Computed values

gaseous BrCN, name: cyanogen bromide by binary-encounter-Bethe (BEB) theory on G0W0 levels//ωB97X-D3(BJ) (remark: not checked against measurements) => electron-impact ionization rate coefficient (Maxwellian electrons, kT = 2 eV) 8.7e-17 m³/s, electron-impact ionization rate coefficient (Maxwellian electrons, kT = 3 eV) 9.5e-16 m³/s, electron-impact ionization rate coefficient (Maxwellian electrons, kT = 5 eV) 7.5e-15 m³/s, electron-impact ionization rate coefficient (Maxwellian electrons, kT = 10 eV) 4.4e-14 m³/s
amorphous oxide of In and Zn in the atomic ratio 5:1, O atom (bonded to 1 In and 3 Zn; 3.29 Å from the defect) at an O vacancy holding one H (charge +1; as H on metal; the missing O was bonded to 1 In and 2 Zn; nearest metals Zn at 1.8 Å, Zn at 1.9 Å, In at 2.0 Å, In at 3.2 Å and In at 3.7 Å) by r2SCAN meta-GGA (remark: not checked against measurements; a learned potential made the glass; without the cell's charged background, about 0.2 eV higher per unit of positive charge; with the core hole its sign may differ) => initial-state O 1s binding-energy shift (relative to its element's mean in the defect-free film) 0.18 eV, initial-state O 1s binding-energy shift (relative to the same atom without the defect) 0.16 eV